Calculated properties

We ran DFT-r2SCAN on RuRh (P-3m1) (+3% uniaxial strain along [11-20]) and found that its strain averaged over the two transverse directions is -0.765 %.